AgCu2PS4 [Pmn21], +2.4% uniaxial strain along [010], other dimensions held; DFT-r2SCAN; calculated bandgap energy: 1.46 eV
ordered Mg0.25Cd0.75Se [R3m]; DFT-r2SCAN (remark: without LO-TO splitting); highest Γ-point phonon frequency: 297 cm-1
Ta3S2 [I4/mmm], on the lattice of V3S2; r²SCAN+D3(BJ); average distance from each atom to its closest neighbor: 2.494 Å; average distance from the Ta site to the atoms in its nearest-neighbour shell: 2.805 Å
Au7Co [Fm-3m]; DFT-HSE06 (remark: not the ground state); average volume per atom: 17.1 Å³ per atom
ordered Cd0.5Hg0.5Se [P-4m2]; OFR2; ΔE_mix vs. F-43m CdSe and F-43m HgSe: 5.065 meV per atom
CdLa3O [Pm-3m], +2% axial strain along [110] at fixed cross-section; DFT-PBEsol (remark: without LO-TO splitting); highest Γ-point phonon frequency: 354 cm-1
KHBr2 [R-3m]; DFT-r2SCAN; calculated smallest direct gap: 5.256 eV
NaLuO2 [P6_3/mmc]; DFT-HSE06; calculated smallest direct gap: 5.321 eV